{"formula": "CsKIn2I4", "sg": "P2/m, #10", "case": "neutral missing indium atom (site 1 of 2), 32-atom cell", "xc": "DFT (PBEsol)", "net μ_spin per cell [μB]": 0.965, "maximum site-projected spin moment [μB]": 0.077}
{"formula": "AuZn2Ga", "case": "(110) film, about 7 Å thick, with Ni for the outermost Au", "xc": "rMS-RPBEl", "vacuum work function [eV]": 4.34}
{"formula": "Ti3WRu2", "sg": "P4/mmm, #123", "case": "(110) facet, 8.7 Å film", "xc": "r2SCAN+SOC", "remark": "doubtful: it includes the strain energy of another functional's geometry", "E_surf [J/m2]": 2.84}
{"formula": "Sc2Pt2Ga", "sg": "Immm", "case": "(100) surface, 4.2 Å film", "xc": "r2SCAN+SOC", "remark": "doubtful: it includes the strain energy of another functional's geometry", "E_surf [J/m2]": 1.59}
{"formula": "NpB12", "sg": "Fm-3m, #225", "xc": "HSE06 hybrid DFT", "electronic density of states near the Fermi level (within about 0.4 eV) [states/eV per atom]": 0.096, "spin polarisation near the Fermi level [%]": -9.23, "maximum site-projected spin moment [μB]": 2.953}
{"formula": "PdNi2InSb", "sg": "P3m1, #156", "xc": "HSE06 hybrid DFT", "electronic density of states near the Fermi level (within about 0.2 eV) [states/eV per atom]": 0.398}
{"formula": "Mg2Ni3P", "sg": "P63/mmc, #194", "case": "(10-10) facet, 8.5 Å film", "xc": "BEEF-vdW", "electronic density of states near the Fermi level (within about 0.2 eV) [states/eV per atom]": 0.603}
{"formula": "PbGe3O8", "sg": "P2, #3", "xc": "r2SCAN meta-GGA", "Debye temperature (elastic) [K]": 556.0}